DFT results

According to LDA, hafnium chloride (HfCl₃) (P6₃/mcm) (pressure: 1.5 GPa) (remark: doubtful) has an average DOS within approximately ±0.2 eV of the Fermi level of 0.357 states/eV per atom.

According to WC, L10 AuCu (P4/mmm) (pressure: 6 GPa) has an average DOS within approximately ±0.2 eV of the Fermi level of 0.304 states/eV per atom and an average Fermi velocity of 10.77 10⁵ m/s.